Within PBEsol on r2SCAN geometries, the antiphase domain boundary on (110) in indium monophosphide (InP) (space group F4̄3m) (laterally displaced from the ideal structure) (remark: not checked against measurements) is found to have a fault energy per unit area of 387 mJ/m².